{"formula": "Ga", "sg": "Cmcm", "xc": "r²SCAN", "lowest zone-center optical phonon frequency (negative if imaginary) [1/cm]": 51.18}
{"formula": "Ca₂Mg₃Cu", "sg": "R-3m, rhombohedral", "xc": "AM05", "lowest zone-center optical phonon frequency (negative if imaginary) [1/cm]": 67.28}
{"formula": "Lu₂PtO₂", "sg": "I4/mmm, tetragonal", "xc": "PBEsol", "lowest zone-center optical phonon frequency (negative if imaginary) [1/cm]": 42.62}
{"formula": "K₃In₂Br₅", "sg": "I4/mmm, tetragonal", "xc": "r²SCAN", "lowest zone-center optical phonon frequency (negative if imaginary) [1/cm]": 11.79, "⟨ε_∞⟩": 3.724, "orientationally averaged refractive index in the long-wavelength limit": 1.930}
{"formula": "ZrSn₂S₄Se₂", "sg": "P3m1, trigonal", "case": "+1.5% [11-20] uniaxial strain", "xc": "MACE-MPA-0+D3(BJ) (machine-learned potential)", "lowest zone-center optical phonon frequency (negative if imaginary) [1/cm]": 22.07}
{"formula": "ZrAgSi", "sg": "P-6m2, hexagonal", "xc": "PET-OMAD-S (machine-learned potential)", "lowest zone-center optical phonon frequency (negative if imaginary) [1/cm]": 108.4}
{"formula": "SrTl₂O₂", "sg": "R-3m, rhombohedral", "xc": "LDA", "lowest zone-center optical phonon frequency (negative if imaginary) [1/cm]": 41.46}
{"formula": "Pt₃Ag", "sg": "Cmmm, orthorhombic", "xc": "PBEsol", "lowest zone-center optical phonon frequency (negative if imaginary) [1/cm]": 86.17}
{"formula": "ordered SrZr₀.₅Ti₀.₅O₃", "sg": "C2/m, monoclinic", "case": "(001) plane strained biaxially by -0.8%", "xc": "PBEsol", "lowest zone-center optical phonon frequency (negative if imaginary) [1/cm]": 69.37, "⟨ε_∞⟩": 5.362, "orientationally averaged refractive index in the long-wavelength limit": 2.316}
{"formula": "AuAgIn₃Sn", "sg": "Pmm2, orthorhombic", "case": "external pressure of 1.5 GPa", "xc": "PBEsol", "lowest zone-center optical phonon frequency (negative if imaginary) [1/cm]": 51.12}
{"formula": "ordered InP₀.₅As₀.₂₅Sb₀.₂₅", "sg": "P3m1, trigonal", "case": "external pressure of 2 GPa", "xc": "r²SCAN", "lowest zone-center optical phonon frequency (negative if imaginary) [1/cm]": 29.33}
{"formula": "YAlPAs", "sg": "R3m, rhombohedral", "xc": "MACE-MPA-0+D3(BJ) (machine-learned potential)", "lowest zone-center optical phonon frequency (negative if imaginary) [1/cm]": -27.87}
{"formula": "VNiIrPt", "sg": "Pmmm, orthorhombic", "xc": "PBEsol", "lowest zone-center optical phonon frequency (negative if imaginary) [1/cm]": 70.53}
{"formula": "La₂Ni₃Si", "sg": "P-6m2, hexagonal", "xc": "PBEsol", "lowest zone-center optical phonon frequency (negative if imaginary) [1/cm]": 76.95, "e-ph resistivity at 300 K (I ∥ ab) [uOhm cm]": 32.55, "phonon-limited electrical resistivity ρ_c at 300 K [uOhm cm]": 63.43, "EPC constant λ": 0.273, "electronic mean free path ℓ at 300 K [nm]": 5.630}
{"formula": "InAl₂Te₃", "sg": "C2/m, monoclinic", "xc": "r²SCAN+D3(BJ)", "lowest zone-center optical phonon frequency (negative if imaginary) [1/cm]": 37.75}
{"formula": "3R-TaS₂", "case": "(0001) plane strained biaxially by +2%", "xc": "r²SCAN+D3(BJ)", "lowest zone-center optical phonon frequency (negative if imaginary) [1/cm]": 221.6}